r2SCAN meta-GGA predicts that Pm3Sm5N8 (R-3m, rhombohedral) has a formation energy of -1.7 eV/atom. r2SCAN meta-GGA predicts that SrLa5In6 (Immm, orthorhombic) has a formation energy of -0.6 eV/atom. r2SCAN meta-GGA gives NaCuAsO4 (P21/c, monoclinic) a formation energy of -1.4 eV/atom. r²SCAN+rVV10 predicts that MgUI6 (C2/c, monoclinic) has a formation energy of -1.1 eV/atom. r2SCAN meta-GGA predicts that SrCaF4 (I41/amd) has a formation energy of -4.2 eV/atom. r2SCAN meta-GGA gives Nd7Pt3 (P63mc) a formation energy of -0.8 eV/atom. r2SCAN meta-GGA predicts that Sc3Pt4Sn4 (Immm) has a formation energy of -0.8 eV/atom. r²SCAN+rVV10 predicts that BiSbSeBr (R-3m) has a formation energy of -0.5 eV/atom.